Simulation summary

- CaPbC₂O₆ [R-3, rhombohedral]: LDA mean atomic volume 12.7 Å3/atom
- In₅SiS₄ [I4/m, tetragonal]: HSE06 E_form -0.36 eV/atom
- cubic Li₂S: PBEsol+D3 isotropic shear modulus μ (Hill approximation) 35.53 GPa, Young's modulus E in the Hill approximation 85.04 GPa, single-crystal elastic constant C11 93.85 GPa, single-crystal elastic constant C12 23.14 GPa, single-crystal elastic constant C44 35.65 GPa
- MnWC₂ [P6₃/mmc, hexagonal]: WC calculated band gap 0.00 eV
- VWTiHf₂N₅ [Imm2, orthorhombic]: MACE-MPA-0 (machine-learned potential) mean atomic volume 10.6 Å3/atom
- MoFe₂Pt₃ [P4/mmm, tetragonal], -1.6% (001) biaxial strain: OFR2 density of states within about 0.2 eV of the Fermi energy 0.647 states/eV per atom, spin polarisation of the electronic states near the Fermi level -9.88 %, maximum spin magnetic moment on a single atom 2.943 μB
- Zn₂CdSe₃ [Cmc2₁, orthorhombic]: r2SCAN mean atomic volume 24.6 Å3/atom
- Bi4Se3Te3 [R3m], +2.4% uniaxial strain along [11-20], other dimensions held: HSE06+D3 average nearest-neighbor distance 3.001 Å, shortest center-to-vertex distance in the Bi coordination polyhedron 2.861 Å, longest Bi bond length in the first coordination shell 3.110 Å
- SrMgS₂ [Pmmn, orthorhombic]: PBEsol hole eff. mass (directional harmonic avg.) 0.639 m₀, isotropic shear modulus μ (Hill approximation) 29.17 GPa, Young's modulus E in the Hill approximation 74.56 GPa, ν_VRH 0.278, polycrystalline longitudinal sound velocity 5.436 km/s
- HfZrCdC [Amm2, orthorhombic], +1.12% shear, axes [100] and [010]: vdW-DF-cx density of states within about 0.2 eV of the Fermi energy 0.371 states/eV per atom
- NaHCl₂ [Pnnm, orthorhombic], uniaxial strain ε = +3% along [010]: SevenNet-l3i5 (machine-learned potential) strain energy Es 0.884 meV/atom, applied uniaxial stress (σ > 0 for tension) 0.438 GPa
- CuGeSe₂ [R-3m, rhombohedral]: PBEsol E_form -0.14 eV/atom [experiment: CuGeSe2 (phase not stated): formation enthalpy -129 kJ/mol (298 K, EMF)]